1. aqueous conversion of [NbO(O2)2(OH)]²⁻ (pentagonal pyramidal, singlet, ligand bound by 4 O) to [NbO(O2)2(OH)(H2O)]²⁻ (pentagonal bipyramidal, singlet, ligand bound by 4 O), balanced by liquid water; ligand, in any protonation state: peroxide: ωB97M-V/SMD//B3LYP-D4 with 12 explicit outer waters and a learned potential's vibrations (remark: not checked against measurements; unsure by about 10 kJ/mol) standard ΔG at 25 °C 20.0 kJ mol⁻¹
2. aqueous conversion of [Cu(C3H5NO2S)(H2O)3] (square pyramidal, doublet, ligand bound by 1 amine N and 1 thiol S) to [Cu(C3H5NO2S)(H2O)2] (square planar, doublet, ligand bound by 1 amine N and 1 thiol S), balanced by liquid water; ligand, in any protonation state: L-cysteinate: ωB97M-V/SMD//B3LYP-D4 with no outer waters (remark: not checked against measurements) standard ΔG at 25 °C 9.0 kJ mol⁻¹
3. the aqueous conversion of [ZrCl(OH)(H2O)6]²⁺ (dodecahedral, singlet) to [ZrCl(OH)(H2O)4]²⁺ (octahedral, singlet), balanced by liquid water: PBE0-D3(BJ)/SMD//B3LYP-D4 with no outer waters (remark: not checked against measurements) standard ΔG at 25 °C -2.3 kJ mol⁻¹
4. the aqueous conversion of [In(OH)(H2O)5]²⁺ (octahedral, singlet) to [In(OH)(H2O)6]²⁺ (pentagonal bipyramidal, singlet), balanced by liquid water: LC-ωPBE-D3(BJ)/SMD//B3LYP-D4 with no outer waters (remark: not checked against measurements) standard ΔG at 25 °C 23.0 kJ mol⁻¹